DFT results

Ga1 Na2 S4 Y1 (I-4); evGW@r²SCAN; theoretical minimum vertical band gap: 5.641 eV
LuTaO4 (P2/c); rev-vdW-DF2; ΔEf: -3.44 eV atom⁻¹
Zn2LaS3 (P-3m1); HSE06 (remark: without LO-TO splitting); ω_max(Γ): 300 cm⁻¹
Al3 Ge2 Rh1 Zr3 (P-62m); PBEsol; ΔEf: -0.79 eV atom⁻¹
TaCr2S6 (C2/m); PBEsol; net magnetic moment μ: 0.56 Bohr magnetons per atom
S3 Se5 Sn4 (Cm); PBEsol; B0: 37 GPa
Al1 As2 Ga2 P1 (P3m1); r2SCAN; volume per atom: 21.9 Å3/atom
Al2 I1 Na1 S3 (Cm), biaxial ε∥ = -2.25%, (001) plane; PBEsol (remark: without LO-TO splitting); ω_max(Γ): 492 cm⁻¹